DFT results

Task: estimate the ωB97M-V//ωB97X-D3(BJ) result for the gas-phase dissociation SnMe2I2⁺ (rearranged) → SnMe2I + I⁺ (remark: not checked against measurements).
Answer: dissociation energy at 0 K 4.37 eV

Task: estimate the DFT (PBEsol) result for perovskite LaAlO3 ((110) film at -2% biaxial strain, space group Imma, pseudocubic axes a ≤ b, single domain at 0 K and fixed strain) (remark: not checked against measurements).
Answer: mean static permittivity 23.5, static permittivity normal to the film 24.1, static permittivity along a 24.1, static permittivity along b 24.1 and static permittivity along c 22.3

Task: estimate the HSE06 hybrid DFT result for a vacancy of O in bixbyite In2O3 (space group Ia-3) (in its lowest form at each charge) (remark: not checked against measurements).
Answer: change in formation energy at a hydrostatic volume change of -1.5% (charge +2, Fermi level at the valence band top) 61 meV, change in formation energy at a hydrostatic volume change of +1.5% (charge +2, Fermi level at the valence band top) -66 meV, change in formation energy at -2% biaxial strain in the (001) plane in the most favourable orientation (charge +2, Fermi level at the valence band top) 122 meV, change in formation energy at +2% biaxial strain in the (001) plane in the most favourable orientation (charge +2, Fermi level at the valence band top) -58 meV, change in formation energy at -1% strain under uniaxial stress along [110] in the most favourable orientation (charge +2, Fermi level at the valence band top) -4 meV and change in formation energy at +1% strain under uniaxial stress along [110] in the most favourable orientation (charge +2, Fermi level at the valence band top) -35 meV

Q: What does rev-vdW-DF2 give for the Langmuir–Hinshelwood step cyclo[CCHCHCHCHCH](a) + O(a) → cyclo[CCCHCHCHCH](a) + OH(a) over Ru(0001) (remark: not checked against measurements)?
A: The reaction energy (each species adsorbed separately) is 1.15 eV.

Q: What does PBEsol on r2SCAN+rVV10 geometries give for an m-HfO$_2$ ($\bar{1}$11) slab in vacuum (P21/c, 5 cation layers) (adsorbate density 3 NH$_3$/44 Å² on each face) (remark: not checked against measurements; sensitive to the arrangement of H)?
A: The magnitude of the difference between its faces' vacuum levels is 0.01 eV.

Q: What does r2SCAN meta-GGA give for the perfect screw dislocation in InAs (space group F-43m) (Burgers vector 1/2⟨110⟩, line along ⟨110⟩, core structure: glide set, reconstructed with a double period, dipole array with cores 21 Å apart) (remark: not checked against measurements)?
A: The shortest In-As bond (at the core) is 2.60 Å, the longest In-As bond (at the core) is 2.79 Å, the As-As bond length (at the core) is 2.54 Å and the In-In bond length (at the core) is 2.95 Å.

Task: estimate the r2SCAN meta-GGA result for Ca interstitial in a-SiBCN with 8% H (charge state 0, ground-state site in each structural model, averaged over models) (remark: this method missed its lab check; the glass is a bond-switching model; the guest binds to a flaw of the glass in some cells).
Answer: distance from Ca to its nearest atom 2.30 Å

Q: What does ωB97M(2) with measured sublimation enthalpies and rev-vdW-DF2's formation energy of the solid give for the reaction 3 Ir(Me-amd)(CO)2(g) + 10 SiH2I2(g) → Ir3Si5(s) + 5 SiI4(g) + 3 CH3CHNCH3(g) + 3 CH2NH(g) + 6 CO(g) + 17/2 H2(g) (Me-amd: N,N'-dimethylacetamidinate) (remark: the same calculation in ωB97M-V missed its lab check)?
A: The reaction enthalpy at 298 K is 1.07 eV.

Q: What does HSE06-D3(BJ)//r2SCAN+rVV10 give for an inhibitor layer of (dimethylamino)trimethylsilane (bound by SiMe3(NMe2) → SiC3H9* + C2H6N*, opening a bond of the surface) on a-Si$_3$N$_4$ surface at coverages of 4.3 nm⁻² for F and 4.3 nm⁻² for NH (lateral cell area: 1.16 nm²) (remark: r2SCAN+rVV10 missed its lab check on layers' densities and losses; another form might fill its gaps; one patch of a glass that a learned potential made; the slab has a lower form; this layer may not form)?
A: The saturation coverage (until sites run out or further molecules gain over 0.6 eV less than the first) is 0.9 molecules per nm².

Q: What does PBE0-D3(BJ)//ωB97X-D3(BJ) give for the gas-phase dissociation EtCOMe → CH3CH2C(O)CH2 + H (parent molecule: 2-butanone) (remark: not checked against measurements)?
A: The bond dissociation energy at 0 K is 3.93 eV.

Q: What does r2SCAN meta-GGA give for Al-terminated CsCl-type NiAl(111) under a thin melt-quenched SiO2 layer (areal atomic density of layer 40 nm⁻², 2 samples averaged, 128 Å² periodic surface cell) (remark: a learned potential made the layer)?
A: The mean Al-O bond length between added atoms and the substrate is 1.85 Å, the mean Al-Si bond length between added atoms and the substrate is 2.58 Å, the mean Ni-O bond length between added atoms and the substrate is 2.08 Å and the mean Ni-Si bond length between added atoms and the substrate is 2.34 Å.

Task: estimate the HSE06 at r2SCAN's lattice result for the V$_\text{Si}$-H$_\text{i}$ complex in c-silicon (charge 0, Cs symmetry, local vibrational mode: the highest of 3, mainly a stretch of Si-H).
Answer: harmonic wavenumber (64-site cell, one k-point) 2131 cm-1

Q: What does harmonic transition-state theory on r2SCAN+rVV10//rev-vdW-DF2 give for the reaction Ru(acac)3* → Ru(CH3C(O)CC(CH3)O)(acac)2* + H* on Al-terminated RuAl(100) (acac: acetylacetonate) (remark: the same calculation in rev-vdW-DF2 missed its lab check on barriers; close to its periodic image, so may depend on the cell's size; a much lower path may exist)?
A: The log10 of the backward rate constant in s⁻¹ (300 °C, per site at unit coverages) is -27.7.

Task: estimate the B3LYP-D4/C-PCM result for the second transition state in the aqueous cleavage of the Si-Si bond of Si(SiH3)F2-SiH3 (a cluster model of silicon) by HCl (3 further explicit waters, etchant at 1 mol/L, its parts already together, associative path; at this point: Si-Si breaks and 2 H transfers).
Answer: Si-Si distance (bond to the leaving group) 3.661 Å and magnitude of the imaginary frequency 352 cm-1

Q: What does r2SCAN+rVV10//rev-vdW-DF2 give for the reaction MoNI* → MoN* + I* on Mo/N-terminated β-Mo2N(001) (remark: the same calculation in rev-vdW-DF2 missed its lab check)?
A: The activation barrier from the adsorbed reactant is 0.27 eV.

Q: What does r2SCAN+rVV10//rev-vdW-DF2 give for the reaction cyclo[CCHCHCHCH]* → CHCHCHCHC* on Si-terminated tetragonal MoSi2(112) (remark: not checked against measurements; the surface itself rearranges)?
A: The reaction energy (each species adsorbed separately) is -0.44 eV.